DFT results

Q: What does r²SCAN+rVV10 give for an antiparallel bilayer of MgI2 sliding from AbC AcB to AbC BaC stacking (sites lettered from the bottom, anions in capitals) (remark: this method missed its lab check)?
A: The shear domain wall width (Frenkel-Kontorova model) is 3.55 nm.